[LDA] TiMoV2N4 (P-6m2): D(E) averaged from about 0.2 eV below to about 0.2 eV above EF = 0.578 states/eV per atom
[rev-vdW-DF2] Sn2NbS2Se4 (P3m1), under biaxial strain of -1.2% in the (0001) plane: D(E) averaged from about 0.2 eV below to about 0.2 eV above EF = 0.508 states/eV per atom, energy difference ΔE with respect to the unstrained lattice = 3.389 meV per atom, mean in-plane stress σ∥ (positive = tensile) = -1.762 GPa
[rev-vdW-DF2] GeMoSe3Te (Pm): D(E) averaged from about 0.2 eV below to about 0.2 eV above EF = 0.488 states/eV per atom
[GAM] ScTiBr6 (R-3), with the lattice vectors of TiGaBr6: D(E) averaged from about 0.2 eV below to about 0.2 eV above EF = 0.731 states/eV per atom, spin polarization near EF = 100 %, highest spin moment of any atom = 0.996 μ_B
[PBEsol] L10 IrTi: D(E) averaged from about 0.2 eV below to about 0.2 eV above EF = 0.978 states/eV per atom, ⟨vF⟩ = 4.304 10⁵ m/s
[N12] Heusler SnNi2Lu (Fm-3m): D(E) averaged from about 0.2 eV below to about 0.2 eV above EF = 0.617 states/eV per atom, ⟨vF⟩ = 4.007 10⁵ m/s, Voigt–Reuss–Hill shear modulus = 45.59 GPa, VRH Young's modulus = 122.0 GPa, single-crystal elastic constant C11 = 187.4 GPa, single-crystal elastic constant C12 = 94.48 GPa
[HSE06] Pd3V (P63/mmc), under biaxial strain of -0.75% in the (0001) plane: D(E) averaged from about 0.2 eV below to about 0.2 eV above EF = 0.485 states/eV per atom, spin polarization near EF = 50.29 %, highest spin moment of any atom = 1.956 μ_B
[optB88-vdW] AuNi2InSn4 (P-3m1), +1% biaxial strain in the (11-20) plane, other dimensions held: D(E) averaged from about 0.2 eV below to about 0.2 eV above EF = 0.436 states/eV per atom
[WC] Al8Cu (I4/mmm), under biaxial strain of +2% in the (001) plane: D(E) averaged from about 0.2 eV below to about 0.2 eV above EF = 0.342 states/eV per atom
[OFR2] Sn2ZrS4Te2 (P-3m1), at 6 GPa: D(E) averaged from about 0.2 eV below to about 0.2 eV above EF = 0.300 states/eV per atom
[HSEsol] Pt3Se2 (R32): D(E) averaged from about 0.2 eV below to about 0.2 eV above EF = 0.324 states/eV per atom, Voigt–Reuss–Hill shear modulus = 33.85 GPa, VRH Young's modulus = 94.19 GPa, single-crystal elastic constant C11 = 209.4 GPa, single-crystal elastic constant C12 = 134.7 GPa, single-crystal elastic constant C13 = 90.05 GPa
[PBEsol+SOC] TiLaO3 (P63/mmc) (remark: doubtful): D(E) averaged from about 0.2 eV below to about 0.2 eV above EF = 0.421 states/eV per atom
[HSE06] Cr2MoVN4 (P-6m2), -2.25% biaxial strain in the (0001) plane, other dimensions held: D(E) averaged from about 0.2 eV below to about 0.2 eV above EF = 0.312 states/eV per atom, energy difference ΔE with respect to the unstrained lattice = 24.28 meV per atom, mean in-plane stress σ∥ (positive = tensile) = -20.84 GPa
[r²SCAN+D3(BJ)] GaAlN2 (P21/m): D(E) averaged from about 0.2 eV below to about 0.2 eV above EF = 0.204 states/eV per atom
[r²SCAN+rVV10] Mo3W4 (I4/mmm), -1% [110] uniaxial strain (remark: doubtful): D(E) averaged from about 0.2 eV below to about 0.2 eV above EF = 0.442 states/eV per atom
[LAK] h-ZrRuP (P-62m), +1% biaxial strain in the (11-20) plane, other dimensions held (remark: doubtful: the average over energy may be far from the value at the Fermi level itself, and can even change the other way): D(E) averaged from about 0.2 eV below to about 0.2 eV above EF = 0.597 states/eV per atom
[r²SCAN] RhCoMnHf (F-43m): D(E) averaged from about 0.2 eV below to about 0.2 eV above EF = 0.316 states/eV per atom, ⟨vF⟩ = 4.746 10⁵ m/s, spin polarization near EF = 67.49 %, highest spin moment of any atom = 3.848 μ_B
[r²SCAN] BiIn (P4/nmm), under biaxial strain of +3% in the (100) plane: D(E) averaged from about 0.2 eV below to about 0.2 eV above EF = 0.286 states/eV per atom, mean in-plane stress σ∥ (positive = tensile) = 1.085 GPa
[AM05] SrMgAg5 (I-4m2), +1% biaxial strain in the (001) plane: D(E) averaged from about 0.2 eV below to about 0.2 eV above EF = 0.387 states/eV per atom
[PBEsol] Ca2N2Br (C2/c) (remark: doubtful: the average over energy may be far from the value at the Fermi level itself, and can even change the other way): D(E) averaged from about 0.2 eV below to about 0.2 eV above EF = 0.417 states/eV per atom
[optB88-vdW] rammelsbergite (NiAs2) (Pnnm), ε_biax = +2.25% in the (001) plane, all other strains zero: D(E) averaged from about 0.2 eV below to about 0.2 eV above EF = 0.425 states/eV per atom
[WC] Zr6AlGaP (P-6): D(E) averaged from about 0.2 eV below to about 0.2 eV above EF = 1.008 states/eV per atom
[MN15-L] HfTi2C2 (P3m1), at 2.5 GPa: D(E) averaged from about 0.2 eV below to about 0.2 eV above EF = 0.316 states/eV per atom
[HSE12s] A15 PtMo3 (remark: doubtful: the cells may be in different spin or electronic states, so their differences needn't come from the stated change): D(E) averaged from about 0.2 eV below to about 0.2 eV above EF = 0.624 states/eV per atom